compound; symmetry; method; electron-phonon resistivity at 300 K (SOC included) [μΩ·cm]; electron mean free path λ at 300 K (with SOC) [nm]
Ta8Ir; I4/mmm; phonons alone in PBEsol, at 300 K, with spin-orbit coupling; 21.82; 4.9